DFT results

When rhombohedral CdTiO3 (space group #155) is calculated with DFT (PBEsol), the highest zone-centre vibration of the computed cell is 677.8 cm⁻¹.